Calculated properties

WMo₂S₆, atomically thin sheet, biaxial in-plane strain ε = +4.5%
functional: WC
ionization potential (IP): 5.65 eV

GaB₃N₂P₂, atomically thin sheet
functional: DFT (LDA)
remark: doubtful
ionization potential (IP): 5.41 eV

InGa₂TeSe₂, atomically thin sheet, uniaxially strained in-plane by +2%, normal to a shortest lattice vector
functional: SCAN
remark: doubtful
ionization potential (IP): 5.43 eV

InGaSSe, atomically thin sheet
functional: WC
ionization potential (IP): 5.39 eV